r2SCAN with semicore states run on amorphous In-Ga oxide (In:Ga = 1:5), O atom (bonded to 3 Ga at 1.82 to 2.02 Å), defect-free, quenched sample 8 (remark: such values missed their lab check; a learned potential made the glass) finished: NQCC C_Q for ¹⁷O = 3.24 MHz
LDA run on rutile-phase TiO2 containing 1 In and 1 Sb in place of Ti atoms per 16 formula units, lowest arrangement found, stress-free, space group Fmm2, the ideal rutile cell's axes a ≤ b (remark: not checked against measurements; the rutile cell can't hold a distortion that may lower it; functionals disagree on whether it's polar; undoped rutile TiO2 comes out much too soft; includes local shifts around the defects) finished: mean Ti polar displacement along the a axis = 0.000 Å, b component of the average Ti polar displacement = 0.000 Å, mean Ti polar displacement along the c axis = 0.030 Å